Calculations on the Al–Ta complex (AlSn–TaSn) in rutile SnO₂ [P4₂/mnm] (charge +1, spin 1/2, about Cs symmetry, nucleus: Ta with 6 O at 1.92 to 2.06 Å, part of the defect, 4.7 Å from the atom with the most spin) with DD-PBE0 on HSE06 geometries (remark: transition-metal guests' couplings missed their lab check; the PAW potential made test molecules' isotropic parts too large; the isotropic part lacks core polarization) yield an isotropic part a_iso of the ¹⁸¹Ta hyperfine tensor of -0.39 MHz.
With ωB97X-D3(BJ), we obtain for the pre-reaction complex of the gas-phase insertion RhCl(PF₃)₂ + SiCl₂ → Rh(SiCl₃)(PF₃)₂ (2S+1 = 1) an entropy minus the summed entropies of the isolated reactants, all at 1 bar and 298 K of -183.7 J/(mol K), a Rh–Cl bond length (additional bond between the reactants) of 2.41 Å, a Mayer bond index of the additional Rh–Cl bond joining the two reactants of 0.50 and a net Hirshfeld charge on the first reactant moiety of 0.11 e.
Calculations on a 3-atom Cu cluster on bare InP(110) (lowest form found, unreacted with the surface) with rev-vdW-DF2 (remark: the same calculation in r2SCAN+rVV10 missed its lab check; an atom lies within the surface; may include a change of the surface itself; includes the cost of raising sunken adatoms to the surface; the intact adatom is only metastable; rests on an intact structure that is metastable against reacting with the surface; a cluster reacted with the surface in this method; the flat form isn't level) yield a −E_form per atom of the adsorbed cluster, relative to isolated adatoms (positive = stable) of 0.47 eV.
With PBE0-D3(BJ) on r²SCAN+rVV10 geometries, we obtain for one triplet O2 molecule in glassy Na₂Si₂O₅ (at one cell's bottleneck, in a ring of 4 Na, 2 Si and 6 O atoms, centred 1.42 Å from the nearest atom of the undisturbed glass, closest contact O to O 2.56 Å) (remark: not checked against measurements; a learned potential made the glass; bonds of the glass change; the search can miss sites where the gas takes an electron or reacts) an activation energy for permeation, from the gas phase to the top of the easiest path through the glass of 0.91 eV and a percolation barrier for diffusion through the glass, measured from the deepest site of 1.08 eV.
Calculations on a C atom (bonded to 3 H and C; one of 3 alike) of intact adsorbed tBuCOOH on bare Cu(111) surface (adsorption density 1.14 nm⁻²) with r²SCAN ΔSCF on r²SCAN+rVV10 geometries (remark: not checked against measurements) yield an initial-state part of the C 1s shift (relative to C bonded to 3 H and C in gaseous tBuCOOH, a mean over 3 such atoms, after adding the adsorbate-free surface's work function) of 0.97 eV.
Calculations on the gas-phase ion-pair formation e⁻ + CoCp(PF3) → CoCp⁺ + PF3⁻ + e⁻ with B2GP-PLYP-D3(BJ)//ωB97X-D3(BJ) (remark: not checked against measurements) yield a thermodynamic energy threshold E_thr at 0 K of 9.42 eV.
Calculations on the aqueous conversion of [WOCl2(OH)2(H2O)]⁻ (distorted octahedral, doublet) to [WOCl2(OH)2]⁻ (trigonal bipyramidal, doublet) (balanced with H2O(l)) with r²SCAN-D4/SMD//B3LYP-D4 with no outer waters (remark: not checked against measurements) yield a Gibbs energy change under standard-state conditions at 25 °C of 3.1 kJ mol⁻¹.
Calculations on an O atom (bonded to 1 Si at 1.66 Å and 3 Al at 1.96 to 2.05 Å; bonded to the added Si; 3.2 Å into the amorphous Al2O3 from the electrode's outer plane) at Si on Al's site (3.1 Å into the amorphous Al2O3 from the electrode's outer plane) in a stack of amorphous Al2O3 between W(110) electrodes with 6.2 more O per nm² with LAK ΔSCF on r²SCAN geometries (remark: atoms' shifts narrowly missed their lab check; one small model of the interface; the stack has a lower, rebuilt form; includes a wider rearrangement of the stack) yield an O 1s CLS vs. the same atom with the defect absent of 0.75 eV.
Calculations on the N–H complex (N_O–Hᵢ) in wurtzite ZnO (total magnetic moment 1 μB for q = +1 and 0 μB for q = 0, metastable configuration at q = +1) with DD-r²SCAN (remark: such values missed their lab check) yield a vertical emission energy for radiative capture of an electron by the defect in charge state +1 of 1.17 eV and a Franck-Condon photoionization energy for hole release from charge +1 of 2.18 eV.
Calculations on a Zn atom (bonded to 4 O; 3.59 Å from the defect) at interstitial H (charge -1; as a hydroxyl; nearest metals Ga at 2.4 Å, Zn at 2.4 Å, Zn at 2.8 Å, Zn at 3.0 Å and Zn at 3.1 Å) in amorphous Ga-Zn oxide (Ga:Zn = 1:5) with DFT (r2SCAN) (remark: not checked against measurements; a learned potential made the glass; metals trap two of the electrons, and in HSE06 such forms are almost never as stable as charge +1; includes a lasting rearrangement of the glass; without the cell's charged background, about 0.2 eV higher per unit of positive charge; with the core hole its sign may differ) yield an initial-state Zn 1s core-level shift (CLS) from the mean Zn binding energy in the defect-free film of -0.11 eV and an initial-state Zn 1s core-level shift (CLS) from the same atom's binding energy in the pristine structure of -0.03 eV.
Calculations on an extra Mn atom in organosilicate glass (SiCOH) with two methyl groups to three Si (charge 0, mean over cells) with DFT (r2SCAN) (remark: the glass is a bond-switching model) yield a Q_Bader(Mn) at the initial minimum of the migration path of 1.20 e, a total magnetisation at the starting point of the migration path of 5 μB, a d_min(Mn–X), X = any atom, migration initial state of 1.69 Å and an initial-state strain energy of the glass matrix for migration of 5.13 eV.
Calculations on the elementary step HCHO* → CH₂* + O* on Mo(110) precovered with 2.3 cyclopentadienyl groups per nm² (surface cell area 1.75 nm²) with RPBE//rev-vdW-DF2 (remark: not checked against measurements) yield a ΔE_rxn (species adsorbed separately) of -1.44 eV.
Calculations on a Sr substitutional on La (SrLa) in A-La₂O₃ (M_tot = 1 μ_B at q = 0, M_tot = 0 μ_B at q = -1) with hybrid DFT (HSE06) (remark: the same atoms are lower as another defect) yield a mass-weighted displacement ΔQ between charge states 0 and -1 of 3.66 amu^½ Å and a maximum displacement of any atom between the q = 0 and q = -1 geometries of 0.14 Å.
With r²SCAN+rVV10//rev-vdW-DF2, we obtain for an adsorbed Cl atom on the Si-terminated NbSi₂(101̄2) surface precovered with 13.7 F atoms/nm² (surface cell area 1.53 nm²) (remark: the same calculation in rev-vdW-DF2 missed its lab check on clean surfaces; the surface itself rearranges; may include a further rebuilding of the surface) an Ead (negative = bound) of -3.43 eV and a ΔE_ads relative to the clean surface (positive = weaker adsorption) of 0.38 eV.
Calculations on polar orthorhombic (Pca21) ZrO₂ with Ce on 12.5% of the cation sites ((111) film, -2% biaxial strain, Zr₂₈Ce₄O₆₄ SQS cell, homogeneous polarization switching via Pbcm with O crossing the cation planes) with r²SCAN+rVV10 yield a volume per cation at the transition state of 33.49 Å^3 and a calculated Eg (at the transition state) of 2.36 eV.
With r²SCAN on r²SCAN+rVV10 geometries, we obtain for a surface W atom (bonded to 10 W, and to W of the adsorbate; level with the adsorbate-free surface's top heavy atom; one of 2 alike) beside the adsorbed product of the step WF4* → WF3* + F* (earlier: WF6 dissociates at its bond to F, then the fragment gives F to the face) on bare W(110) surface (adsorption density 0.88 nm⁻²) (remark: the product may have lower forms) a Bader atomic charge q(W) in the electronic ground state of 0.01 e and a W Bader charge (core-hole state, incl. hole charge) of -0.64 e.